According to r²SCAN, Ba6Se4S (C2/m) (-2% biaxial strain in the (100) plane) has a d_max from S to its first coordination shell of 3.225 Å and a lattice strain perpendicular to the (100) planes of 1.660 %. According to GGA-PBEsol, Hg3Pb2Rb2S8 (P-1, #2) (remark: without LO-TO splitting) has a top zone-centre optical mode of 334 cm⁻¹. According to r²SCAN, Al4As3In2Sb3 (P3m1, #156) (on the lattice of Ga2Al4Sb3As3) has a mean NN distance of 2.528 Å and an average of the 4 shortest interatomic distances from the In site of 2.656 Å. According to GAM, BaVF6 (R-3m) has a formation energy of -3.27 eV atom⁻¹.